Simulation summary

- pristine C54 TiSi2(001), surface Ti atom (bonded to 8 Si, and to C of the adsorbate; level with the adsorbate-free surface's top heavy atom) beside intact adsorbed pyridine, adsorption density 0.64 nm⁻²: r2SCAN+rVV10 (remark: the thin slab distorts; the surface is metastable, as it has a lower form) shortest Ti–Si bond 2.59 Å, maximum Ti–Si bond length 2.92 Å, Ti–C(ads) bond length 2.53 Å